Simulation summary

At the transition-state theory on HSE06-D3(BJ)//r2SCAN+rVV10 level, the reaction Si(OH)(OtBu)3 → C12H27O4Si* + H* (by O-H scission, opening one of the surface's Si-O bonds; Si(OH)(OtBu)3 = tris(tert-butoxy)(hydroxy)silane) on a-SiO₂ (4.1 OH/nm²) (1.45 nm² surface unit cell, gas-phase pressure of 10 Pa) (remark: r2SCAN+rVV10 missed its lab check on sticking probabilities; one patch of a glass that a learned potential made; the product can fall back, so it assumes a further step that takes 1 s; the slab has a lower form) shows a log10(net TOF / s⁻¹) at 150 °C, without competing reactions of -2.0, a log10(net TOF / s⁻¹) at 250 °C, without competing reactions of -2.0, a log10(net TOF / s⁻¹) at 350 °C, without competing reactions of -4.2 and a log10(net TOF / s⁻¹) at 450 °C, without competing reactions of -5.9.